- Ca2AgIn5 in I4/mmm, neutral In vacancy (next to 4 Ca and 8 In), 32-atom cell, from the pure elements: HSE06 (remark: doubtful: it includes the strain energy of another functional's geometry) defect formation energy 0.8 eV
- monoclinic intermetallic CoPdNi2 in Cm, neutral Co_Pd, supercell size: 36 atoms, reference: pure elements: MACE-MPA-0 (machine-learned potential) defect formation energy 0.0 eV
- Ti3GaN in P4/mbm, (100) surface, 14.1 Å film: r2SCAN+SOC (remark: doubtful: it includes the strain energy of another functional's geometry) surface energy 2.2 J/m2
- Ru2PtAl3 in P4/mmm: r²SCAN lattice constant a 3.019 Å, lattice constant c 8.914 Å, density 9.772 g/cm³, mean distance to the nearest neighbour 2.566 Å, shortest distance between two atoms 2.529 Å
- MAX-phase Mo2GaC(10-10) surface, film 7.9 angstroms in thickness: HSE06 work function 4.2 eV
- Rh2O3(II)-type Fe2O3(1 0 0) surface, film 6.9 angstroms in thickness: HSE06 net moment 2.0 μB/atom
- calcium copper phosphide (CaCuP2), (100) film, approximately 10 Å thick, indexed in the unit cell of the ordered structure: HSE06 theoretical band gap 0.0 eV
- monoclinic Hf2VS4Se2 in C2/m: HSE06+D3(BJ) (remark: doubtful: it includes the strain energy of another functional's geometry) energy of formation -1.5 eV/atom